First-principles data

Formula & Space group & System & Method & Remark & ⁷³Ge A-tensor principal component with the smallest absolute value [MHz] & ⁷³Ge principal hyperfine coupling constant of intermediate magnitude [MHz] & Largest-magnitude principal value of the ⁷³Ge hyperfine tensor [MHz] \\
\hline
zinc-blende SiGe & F-43m & Ag on Si's site, an ordered alloy, charge +1, spin 1, about Cs symmetry, nucleus: Ge with 4 Si at 2.40 Å, 3.84 Å from the atom with the most spin, mean of 2 alike & HSE06 & the isotropic part lacks core polarization & -2.47 & -2.56 & -5.85 \\
rutile germania & P4$_2$/mnm, #136 & yttrium-on-germanium substitution (Y$_{Ge}$), charge 0, spin 1/2, about Cs symmetry, nucleus: Ge with 6 O at 1.87 to 1.92 Å, 3.22 Å from the atom with the most spin & HSE06 & the isotropic part lacks core polarization & 1.16 & 1.33 & 1.34 \\
α-germanium & - & substitutional gold dopant (Au$_{Ge}$), at the measured lattice, charge 0, spin 1/2, about Cs symmetry, nucleus: Ge with 3 Ge at 2.43 to 2.48 Å and 1 Au at 2.48 Å, with the most spin, mean of 2 alike & HSE06 & sensitive to the k-mesh; rough, as it's sensitive to the k-mesh; the isotropic part lacks core polarization & -31.5 & -32.1 & -57.9 \\